DFT results

Within revTPSS, Sn<sub>3</sub>Ag<sub>12</sub>Sb in Pmm2 (remark: doubtful) is found to have a DOS within ~0.4 eV of E<sub>F</sub> of 0.254 states/eV per atom.